Ti₂Zn₃Sn (Cmmm) | DFT (r2SCAN) (remark: the magnetic order is undecided) | magnetic moment: 0.00 μB per atom
zirconium nitride (P6₃/mmc) | DFT-PBEsol | magnetic moment: 0.00 μB per atom
YSiBO₅ (P1̄) | DFT (r2SCAN) | magnetic moment: 0.00 μB per atom
Ru₅B₂ (P6̄m2) | DFT (r2SCAN) | magnetic moment: 0.00 μB per atom
Tl₂Hg₃Te₄ (P2₁) | r²SCAN+rVV10 | magnetic moment: 0.00 μB per atom
Sc₆Ni₃P₄S₂ (Cmcm) | DFT (r2SCAN) | magnetic moment: 0.00 μB per atom
ZrNbMoS5 (P3m1) | r²SCAN+rVV10 | magnetic moment: 0.00 μB per atom
Be₃Zn₃P₄ (Pmm2) | DFT (r2SCAN) | magnetic moment: 0.00 μB per atom
HfMoO₄ (P4/mmm) | r²SCAN+U | magnetic moment: 0.00 μB per atom
calcium fluoride (I4/mmm) | DFT (r2SCAN) | magnetic moment: 0.00 μB per atom
AgAlO2 (I-4m2) | DFT (r2SCAN) | magnetic moment: 0.00 μB per atom
W₅Mo (Cmmm) | DFT (r2SCAN) | magnetic moment: 0.00 μB per atom
Zn₃Be₃Se₄S₂ (I4̄2d) | DFT (r2SCAN) | magnetic moment: 0.00 μB per atom
ordered Rb₀.₂₅K₀.₇₅Si (P4̄3n) | LAK | magnetic moment: 0.00 μB per atom
Mn₂WO₄ (Fd3̄m) | r²SCAN+U | magnetic moment: 1.14 μB per atom
Pu₅AgHg₂ (I4/mmm) | DFT (r2SCAN) | magnetic moment: 3.83 μB per atom
In₂WN₄ (Fd3̄m) | DFT (r2SCAN) | magnetic moment: 0.00 μB per atom
CaNb₆Ga (P4/nmm) | DFT (r2SCAN) | magnetic moment: 0.00 μB per atom
RhSCl (P3m1) | DFT (r2SCAN) | magnetic moment: 0.00 μB per atom
Na₃SrCrW₂ReO₁₂ (P2/c) | r²SCAN+U | magnetic moment: 0.00 μB per atom
NaPb₂O₄ (R3̄m) | DFT (r2SCAN) | magnetic moment: 0.00 μB per atom
Th₂HfNbSb₂ (Immm) | DFT (r2SCAN) | magnetic moment: 0.00 μB per atom
Zr₆SnSi₂ (Pnnm) | DFT (r2SCAN) (remark: the magnetic order is undecided) | magnetic moment: 0.05 μB per atom
Mg₄Mn₃Ga₃ (Pmma) | DFT (r2SCAN) | magnetic moment: 0.00 μB per atom